Calculated properties

* tetragonal Sr3Bi2Fe2O9 [I4/mmm, #139]: r2SCAN+U atomic volume 14.7 Å³/atom
* triclinic AgCoF6 [P-1, #2]: r2SCAN+U atomic volume 12.8 Å³/atom